DFT results

Compound  Space group  Functional  Result
Na2CuP2O7  C2/c  r2SCAN  incompressibility 48 GPa
Ba3Pt2Bi3  Cmcm  r²SCAN+rVV10  imaginary part of the interband dielectric function at 0.5 eV 28; imaginary part of the interband dielectric function at 0.75 eV 17; imaginary part of the interband dielectric function at 1 eV 14; imaginary part of the interband dielectric function at 1.25 eV 12; imaginary part of the interband dielectric function at 1.5 eV 12; imaginary part of the interband dielectric function at 2 eV 9.6
Tl3PaPu2Se6  C2/m  r²SCAN+rVV10  plasma frequency 0.44 eV; √⟨v_F²⟩ 0.54 ×10⁵ m/s; resistivity–mean free path product (ρλ) 150 ×10⁻¹⁶ Ω m²; minimum plasma frequency 0.22 eV; largest principal plasma frequency 0.62 eV; ρ × λ (best axis) 85.4 ×10⁻¹⁶ Ω m²
K4NaZn3F12  Im-3m  r2SCAN  color coordinate L* 19; redness (a*) 1; b* -12; C*ab 12
ScHfRh4Si2  Amm2  r2SCAN  unscreened free-carrier plasma energy ħω_p 3.38 eV; lowest principal unscreened plasma frequency 2.62 eV; position of the lowest plasmon resonance 19.44 eV; opaque-surface solar absorptance α_sol 52 %; visible light transmittance of a 10 nm film 24 %; width of the photon-energy range with hyperbolic dispersion 0.14 eV
BaRhBiSb  Cmcm  r²SCAN+rVV10  color coordinate L* 74; redness (a*) -5; b* 7; C*ab 8
Sc5Ir4Au  P4/mmm  r2SCAN  ⟨V_Bader⟩(Sc) 9.8 Å3; ⟨V_Bader⟩(Ir) 24.2 Å3; ⟨V_Bader⟩(Au) 25.7 Å3
Ba3Pd2As2  Immm  r²SCAN+rVV10  C11 89.1 GPa; C12 24.0 GPa; C13 29.8 GPa; C22 82.2 GPa; C23 31.3 GPa; C33 76.7 GPa